TlCuTa<sub>2</sub>Se<sub>4</sub> [#160] was studied in r2SCAN, where its E<sub>form</sub> equals -0.69 eV atom⁻¹. Within r2SCAN+rVV10, CaY<sub>2</sub>SbPo<sub>2</sub> [#164] is found to have an E<sub>form</sub> of -1.45 eV atom⁻¹. YCu4Al8 [I4/mmm] was studied in PBEsol, quasi-harmonic to first order, where its α<sub>L</sub> (directional mean, 300 K, PBEsol) equals 14.9 ppm/K, its linear thermal expansivity α averaged from 300 K to 1000 K using the PBEsol functional equals 16.0 ppm/K, its average Grüneisen parameter at 300 K (PBEsol) equals 1.90 and its PBEsol temperature derivative of pressure at constant volume at 300 K equals 4.80 MPa/K. Within r2SCAN+rVV10, LiAgNb2O6 [R-3] is found to have an E<sub>form</sub> of -2.45 eV atom⁻¹. Within r2SCAN, Tl<sub>2</sub>FeIF<sub>4</sub> [#38] is found to have an E<sub>form</sub> of -1.98 eV atom⁻¹. Within HSE06, Ba(IO<sub>3</sub>)(NO<sub>3</sub>) [#31] is found to have a computed band-gap energy of 4.77 eV. AgAlSeS [P3m1] was studied in r2SCAN, where its electron effective mass m* equals 0.37 mₑ. Within r2SCAN, CaMg<sub>2</sub>Sn<sub>2</sub> [#139] is found to have a width of the photon-energy interval showing hyperbolic behaviour of 1.14 eV, a metric chroma (C*) of 7, a perceptual lightness L* of 79, an a* value of -2, a CIE b* of -7 and a smallest principal value of ħω_p of 1.45 eV. K2ZnMo2O8·2H2O [P-1] was studied in r2SCAN+rVV10, where its ρ<sub>calc</sub> equals 3.42 g/cm3, its decomposition energy (negative if stable) equals -8 meV atom⁻¹ and its atomisation energy per atom equals 4.65 eV atom⁻¹. NaSrSb [Pnma] was studied in r2SCAN+rVV10, where its net magnetization equals 0.00 μB/atom. Within HSE06, Li<sub>5</sub>Nb<sub>5</sub>W<sub>3</sub>O<sub>24</sub> [#146] is found to have a computed band-gap energy of 4.55 eV. Within r2SCAN, from the optical spectrum, CaNiSi2 [Cmcm] is found to have a conduction-electron plasma energy of 5.04 eV.